Calculated properties

compound; case; method; remark; result
bare TiN(100); "reaction LaCp3 → La(C5H5)2* + C5H5* (LaCp3 = tris(cyclopentadienyl)lanthanum) at a full inhibitor layer of aniline (bound by aniline → C6H6N* + ½ H2; 4.5 per nm²), 1.78 nm² cell, gas at 10 Pa"; transition-state theory on rev-vdW-DF2//r²SCAN+rVV10; "not checked against measurements; a surface atom is drawn up, over an unknown barrier; from a constrained structure, not a true saddle; its electronic state is in doubt; with estimated vibrations"; lg(k/s⁻¹) for the reaction starting from the adsorbed state, 250 °C -63.8
dried a-SiO2 with strained, exposed Si sites and 1.4 free OH/nm²; "reaction O-H* + Hf(NMe2)4 → O-Hf(NMe2)3* + HNMe2 (Hf(NMe2)4 = tetrakis(dimethylamido)hafnium) at a full inhibitor layer of aniline (bound by aniline → C6H6N* + H*; 1.4 per nm²), in-plane cell area 1.45 nm²"; rev-vdW-DF2//r²SCAN+rVV10; "not checked against measurements; one patch of a glass that a learned potential made; the slab has a lower form"; "reaction energy with the products still adsorbed, referenced to the separated reactants -1.47 eV; ΔE_rxn (separated reactants → separated products) -1.33 eV"
amorphous Si3N4 with 4.3 NH2 and 4.3 NH per nm²; "reaction N-H* + Ru(tmm)(CO)3 → N-Ru(CO)3(tmm·H)* (Ru(tmm)(CO)3 = tricarbonyl(trimethylenemethane)ruthenium) at a full inhibitor layer of pinacolborane (bound by HBpin + H* → BC6H12O2* + H2; 1.7 per nm²), 1.16 nm² cell, gas at 10 Pa"; transition-state theory on r²SCAN+rVV10; "not checked against measurements; its edge-sharing tetrahedra may be unusually reactive; one patch of a glass that a learned potential made; the slab has a lower form; with estimated vibrations"; "Arrhenius activation energy of the surface reaction starting from the adsorbed state at 250 °C 1.26 eV; log10 of the forward prefactor in s⁻¹ at 250 °C, with the adsorbed state as the initial state 13.2; lg(k/s⁻¹) for the reaction starting from the adsorbed state, 250 °C 1.0; log10 of the backward rate constant (s⁻¹) at 250 °C 8.2; log10 of the forward turnover frequency in s⁻¹ at 250 °C, neglecting the reverse reaction -8.0"
bare W(110) surface; "reaction Mo(PhEt)2 → C16H19Mo* + H* (by C-H scission; Mo(PhEt)2 = bis(ethylbenzene)molybdenum) at a full inhibitor layer of butanethiol (bound by BuSH → C4H9S* + ½ H2; 6.1 per nm²), less one molecule per cell,, in-plane cell area 1.48 nm²"; rev-vdW-DF2//r²SCAN+rVV10; "not checked against measurements; a structure isn't fully relaxed; the reference layer relaxed to a lower form"; reaction energy with the products still adsorbed, referenced to the separated reactants 1.09 eV
bare a-Al2O3; inhibitor layer of (dimethylamino)trimethylsilane (bound by SiMe3(NMe2) → SiC4H12N* + CH3*), in-plane cell area 1.11 nm²; optB88-vdW//r²SCAN+rVV10; "r2SCAN+rVV10 missed its lab check on layers' densities and losses; one more molecule would fit; one patch of a glass that a learned potential made"; areal density at saturation (limit: no sites left, or further molecules bound more than 0.6 eV less strongly than the first) 0.9 molecules per nm²
bare Ru(0001); "reaction HfCl4 → HfCl3* + Cl* at a full inhibitor layer of 1,2-ethanedithiol (bound by ethanedithiol → C2H5S2* + ½ H2; 3.2 per nm²), less one molecule per cell,, 1.57 nm² cell"; rev-vdW-DF2//r²SCAN+rVV10; "not checked against measurements; from a constrained structure, not a true saddle"; "ETS − E(separated reactants) -2.32 eV; ΔE‡ (from the adsorbed state) 0.16 eV; shift of the transition-state energy by the inhibitor, inhibited less uninhibited surface, each at its best site 0.00 eV"
amorphous HfO2 with 6.7 OH per nm², carrying the product of O-H* + Ru(C6H6)(chd) → O-Ru(C6H6)(chd·H)*; reaction Ru(C6H6)(chd·H)* + H2 → RuH(C6H6)(chd·H)* + H* (with that H on an atom that held the fragment), 1.19 nm² cell, gas at 10 Pa; transition-state theory on rev-vdW-DF2//r²SCAN+rVV10; "not checked against measurements; a barrierless path may exist; a lower path may exist; one patch of a glass that a learned potential made; the product can fall back, so it assumes a further step that takes 1 s; with estimated vibrations"; "log10 of the site-normalised net rate (s⁻¹) at 150 °C, parallel reactions not considered -17.4; log10 of the site-normalised net rate (s⁻¹) at 250 °C, parallel reactions not considered -16.0; log10 of the site-normalised net rate (s⁻¹) at 350 °C, parallel reactions not considered -15.2; log10 of the site-normalised net rate (s⁻¹) at 450 °C, parallel reactions not considered -14.6"
bare Cu(111) surface; "reaction [C4H9S]* + Ru(tmm)(CO)3 → [C4H9S]Ru(tmm)(CO)2* + CO (Ru(tmm)(CO)3 = tricarbonyl(trimethylenemethane)ruthenium) at a full inhibitor layer of diethyl sulfide (bound by Et2S → C4H9S* + ½ H2; 2.7 per nm²), cell footprint 1.48 nm², gas pressure set to 10 Pa"; transition-state theory on optB88-vdW//r²SCAN+rVV10; "not checked against measurements; an unconfirmed saddle; the separated products may be too high; with estimated vibrations"; "log10 of the site-normalised net rate (s⁻¹) at 150 °C, parallel reactions not considered -14.1; log10 of the site-normalised net rate (s⁻¹) at 250 °C, parallel reactions not considered -11.6; log10 of the site-normalised net rate (s⁻¹) at 350 °C, parallel reactions not considered -9.9"